Computed values

- Rb2Pt3TiI6Cl6 in P-1, start: HSE06: GW (G0W0@HSE06) theoretical band gap 2.5 eV
- Hg<sub>2</sub>CdSeS<sub>2</sub> in #36: r²SCAN+rVV10 total magnetic moment per atom 0.0 μB per atom
- Be2AlPN4 in P-4m2: r²SCAN enthalpy of formation -1.0 eV/atom
- Y<sub>3</sub>RuSb<sub>6</sub> in #57: r²SCAN+rVV10 atomic volume 26 A^3/atom
- La<sub>2</sub>Fe<sub>3</sub>Sn<sub>5</sub> in #51: r²SCAN atomic volume 24 A^3/atom
- LaHf3As4 in P63/mmc: r²SCAN+rVV10 enthalpy of formation -1.2 eV/atom
- V2NiH6 in Immm: r²SCAN bulk modulus K 136 GPa
- MnGeO<sub>3</sub> in #161: r²SCAN bulk modulus K 202 GPa
- YBiIn<sub>2</sub>O<sub>6</sub> in #31: r²SCAN+rVV10 atomic volume 13 A^3/atom
- CaFe<sub>2</sub>(CO<sub>3</sub>)<sub>4</sub> in #2: r²SCAN theoretical density 3.08 g/cm3, energy above the convex hull of competing phases 20 meV per atom, cohesive energy 5.71 eV/atom
- NiTeSe<sub>5</sub> in #1: r²SCAN+rVV10 atomic volume 26 A^3/atom
- W7Ge3 in P4/mmm: r²SCAN theoretical density 16.18 g/cm3, energy above the convex hull of competing phases 83 meV per atom, cohesive energy 6.66 eV/atom, DOS at E<sub>F</sub> 0.33 per eV per atom
- SrAgAuGe in #25: r²SCAN atomic volume 23 A^3/atom
- TiRu<sub>2</sub>O<sub>7</sub> in #131: r²SCAN+rVV10 maximum on-site magnetic moment 1.01 Bohr magnetons, μ<sub>0M</sub> 0.00 T, ferromagnetic stabilization energy relative to the lowest competing magnetic order -94 meV per magnetic atom
- YMo<sub>4</sub>N<sub>5</sub> in #123: r²SCAN theoretical density 7.67 g/cm3, energy above the convex hull of competing phases 16 meV per atom, cohesive energy 5.89 eV/atom, DOS at E<sub>F</sub> 0.28 per eV per atom
- TaSi in #12: r²SCAN total magnetic moment per atom 0.0 μB per atom
- La<sub>3</sub>YO<sub>6</sub> in #12: HSE theoretical minimum direct energy gap 5.42 eV, theoretical SOC-corrected band gap 5.25 eV
- Zr<sub>12</sub>Ti<sub>3</sub>CrRu<sub>8</sub>O<sub>4</sub> in #166: r²SCAN atomic volume 16 A^3/atom
- TaFe<sub>2</sub>Rh in #129: r²SCAN atomic volume 14 A^3/atom
- Ru3O4 in C2221: r²SCAN theoretical density 7.98 g/cm3, energy above the convex hull of competing phases 88 meV per atom, cohesive energy 5.26 eV/atom, DOS at E<sub>F</sub> 0.48 per eV per atom
- BiNbReO6 in P-1, (001) surface: r²SCAN surface energy per unit area 0.6 J/m2
- HfZr<sub>2</sub>O<sub>6</sub> in #61: r²SCAN atomic volume 12 A^3/atom
- zinc-blende GeSi in #216: r²SCAN+rVV10 atomic volume 21 A^3/atom
- Hf<sub>2</sub>VN<sub>4</sub> in #227: r²SCAN atomic volume 12 A^3/atom
- Cu2CrO5 in C2/c: r²SCAN+U total magnetic moment per atom 0.0 μB per atom
- WNi2B2 in C2/m: GGA-PBEsol atomic volume 9 A^3/atom
- Li<sub>2</sub>MnN<sub>2</sub> in #137: r²SCAN theoretical density 3.37 g/cm3, energy above the convex hull of competing phases 186 meV per atom, cohesive energy 3.64 eV/atom, DOS at E<sub>F</sub> 0.20 per eV per atom
- Ni<sub>2</sub>Mo<sub>3</sub>O<sub>8</sub> in #186: r²SCAN shear elastic modulus 54 GPa, elastic modulus 148 GPa
- Ti4Mo2Mn7 in R-3m: GGA-PBEsol shear elastic modulus 73 GPa, elastic modulus 199 GPa
- B1 CeN: r²SCAN shear elastic modulus 80 GPa, elastic modulus 196 GPa
- Zn<sub>5</sub>Te<sub>3</sub>Se<sub>2</sub> in #5: r²SCAN+rVV10 theoretical density 5.60 g/cm3, energy above the convex hull of competing phases 14 meV per atom, cohesive energy 2.77 eV/atom
- SrAl<sub>12</sub>O<sub>19</sub> in #194, (10-11) slab: r²SCAN (remark: may be polar) surface energy per unit area 2.3 J/m2